We ran r²SCAN+U on MoTcO5 (space group C2) and found that its magnetic moment per atom is 0.00 μ_B/atom. When Mn<sub>4</sub>SiO<sub>10</sub> (space group P4<sub>2</sub>/m, #84) is calculated with r²SCAN+U, the magnetic moment per atom is 0.00 μ_B/atom.